{"compound": "cubic In₄AsP₃", "space_group": "P4̄3m", "system": "neutral V_{As}, 32 atoms per supercell, pure elements as reference", "method": "r²SCAN", "defect formation enthalpy ΔHf [eV]": 3.16}
{"compound": "rhombohedral CoAl", "space_group": "R3̄m", "system": "neutral V_{Al}, supercell size: 32 atoms, chemical potential limit: Co-rich", "method": "SevenNet-l3i5 (machine-learned potential)", "defect formation enthalpy ΔHf [eV]": 1.70}
{"compound": "Ti4C3N", "space_group": "R-3m", "system": "neutral C vacancy (site 2 of 2), 32-atom cell, from the pure elements", "method": "BLYP", "remark": "doubtful: it includes the strain energy of another functional's geometry", "defect formation enthalpy ΔHf [eV]": 1.28}
{"compound": "tetragonal Ge₂SiC", "space_group": "P4̄m2", "system": "neutral Si_{C}, 32 atoms per supercell, pure elements as reference", "method": "r2SCAN+D3(BJ)", "remark": "doubtful: it includes the strain energy of another functional's geometry", "defect formation enthalpy ΔHf [eV]": -1.69}
{"compound": "monoclinic OsRuAl₄", "space_group": "C2/m", "system": "neutral V_{Al} (next to 9 Al, 3 Os and 2 Ru), 36 atoms per supercell, pure elements as reference", "method": "PBE", "remark": "doubtful: it includes the strain energy of another functional's geometry", "defect formation enthalpy ΔHf [eV]": 2.77}
{"compound": "monoclinic Mg₃CdZn₄O₈", "space_group": "Pm", "system": "neutral V_{O} (site 4 of 6), 32 atoms per supercell, pure elements as reference", "method": "LDA", "remark": "doubtful: it includes the strain energy of another functional's geometry", "defect formation enthalpy ΔHf [eV]": 4.12}
{"compound": "Nb7MoN8", "space_group": "Pmm2", "system": "neutral Nb vacancy (site 2 of 5), 32-atom cell, from the pure elements", "method": "PET-MAD-S 1.6 (machine-learned potential)", "defect formation enthalpy ΔHf [eV]": 1.89}
{"compound": "antifluorite Mg₂Ge", "system": "neutral V_{Mg}, supercell size: 24 atoms, chemical potential limit: Ge-rich", "method": "r²SCAN", "remark": "doubtful", "defect formation enthalpy ΔHf [eV]": 1.40}
{"compound": "tetragonal Hf₂ZrTiO₈", "space_group": "I4̄2m", "system": "neutral Oᵢ, 24 atoms per supercell, pure elements as reference", "method": "LDA", "remark": "doubtful: it includes the strain energy of another functional's geometry", "defect formation enthalpy ΔHf [eV]": 0.92}
{"compound": "hcp Hf", "space_group": "P63/mmc", "system": "neutral H interstitial, 36-atom cell, from the pure elements", "method": "PBEsol", "defect formation enthalpy ΔHf [eV]": -0.47}
{"compound": "HfZr3O8", "space_group": "Pmm2", "system": "neutral O vacancy (site 6 of 6), 24-atom cell, from the pure elements", "method": "PBE", "remark": "doubtful: it includes the strain energy of another functional's geometry", "defect formation enthalpy ΔHf [eV]": 5.71}
{"compound": "orthorhombic WB₄", "space_group": "Immm", "system": "neutral V_{B}, (001) biaxial strain ε = +1.5%, 40-atom cell, W-rich limit", "method": "PBEsol", "defect formation enthalpy ΔHf [eV]": 2.33}
{"compound": "monoclinic HfO₂", "space_group": "P2₁/c", "system": "neutral V_{O} (3-fold site), supercell size: 24 atoms, chemical potential limit: Hf-rich", "method": "PBEsol", "remark": "doubtful: it includes the strain energy of another functional's geometry", "defect formation enthalpy ΔHf [eV]": 1.26}
{"compound": "cubic Pt₇Au", "space_group": "Fm3̄m", "system": "neutral Au_{Pt} (next to 12 Pt), supercell size: 32 atoms, chemical potential limit: Au-rich", "method": "PW91", "remark": "doubtful: it includes the strain energy of another functional's geometry", "defect formation enthalpy ΔHf [eV]": 0.53}
{"compound": "In2ScGaO6", "space_group": "R3", "system": "neutral Sc vacancy, 40-atom cell, from the pure elements", "method": "MACE-MPA-0 (machine-learned potential)", "defect formation enthalpy ΔHf [eV]": 11.78}
{"compound": "CdI2-type TiTe₂", "system": "neutral V_{Ti}, supercell size: 27 atoms, chemical potential limit: Te-rich", "method": "rev-vdW-DF2", "defect formation enthalpy ΔHf [eV]": 1.22}